DFT results

WVS2Se2 (P-6m2), -2% uniaxial strain along [1-100] / PBE+D3(BJ) / mean transverse strain: 0.390 %
Te-I, -3% [1$\bar{1}$00] uniaxial strain / PBE+D3(BJ) / mean transverse strain: 0.888 %
MgTe$_{4}$Zn$_{3}$ (I$\bar{4}$2m), +1.6% [110] uniaxial strain / PBEsol / mean transverse strain: -0.491 %
AlB$_{2}$P$_{3}$ (P3m1), -0.5% [0001] uniaxial strain / PBE / mean transverse strain: 0.073 %
GeHf$_{4}$O$_{16}$Si$_{2}$Sn (P$\bar{4}$m2), +1.6% [001] uniaxial strain / PBEsol / mean transverse strain: -0.490 %
Fe$_{2}$SeTe (P$\bar{6}$m2), +1.5% [1$\bar{1}$00] uniaxial strain / PBEsol / mean transverse strain: -0.407 %
Pb$_{2}$SeTe (P4/mmm), -0.75% [110] uniaxial strain / PBE / mean transverse strain: 0.052 %
L11 CuPt (R$\bar{3}$m), +1% [0001] uniaxial strain / PBE / mean transverse strain: -0.235 %
Fe$_{6}$Ge$_{3}$LuSi$_{3}$ (P$\bar{6}$m2), +0.8% [0001] uniaxial strain / PBEsol / mean transverse strain: -0.171 %
NZr (P6$_{3}$/mmc), -0.5% [0001] uniaxial strain / PBEsol / mean transverse strain: 0.097 %
SnGeSi14 (P-42m), +4.5% uniaxial strain along [001] / r²SCAN / mean transverse strain: -1.113 %
In2Ga5P7 (R3m), +3% uniaxial strain along [1-100] / PBEsol / mean transverse strain: -0.685 %
Cd7S5Se2 (R3m), +2% uniaxial strain along [1-100] / PBEsol / mean transverse strain: -0.721 %
MgCo6P4 (P-6m2), +2% uniaxial strain along [0001] / r²SCAN / mean transverse strain: -0.597 %
In2GaAlO6 (R3), -1.5% uniaxial strain along [1-100] / PBEsol / mean transverse strain: 0.499 %
rhombohedral MoS$_{2}$, +0.8% [11$\bar{2}$0] uniaxial strain / PBE+D3(BJ) / mean transverse strain: -0.180 %
Al$_{3}$As$_{2}$Sb (I$\bar{4}$m2), +0.75% [001] uniaxial strain / r²SCAN / mean transverse strain: -0.237 %
Co$_{4}$GeSi$_{3}$ (R3), +1% [11$\bar{2}$0] uniaxial strain / r²SCAN / mean transverse strain: -0.273 %
Ga$_{2}$SeTe (R3m), +2.25% [1$\bar{1}$00] uniaxial strain / PBE+D3(BJ) / mean transverse strain: -0.570 %
AgIn2 (R3m), +0.75% uniaxial strain along [11-20] / PBE (remark: doubtful: the cells may differ in a second way, such as a distortion that only some of them made, so their differences needn't come from the stated change) / mean transverse strain: -0.084 %
w-InN, -0.75% [1$\bar{1}$00] uniaxial strain / r²SCAN / mean transverse strain: 0.237 %
BaAg2Pb (R-3m), -3% uniaxial strain along [0001] / PBEsol / mean transverse strain: 0.497 %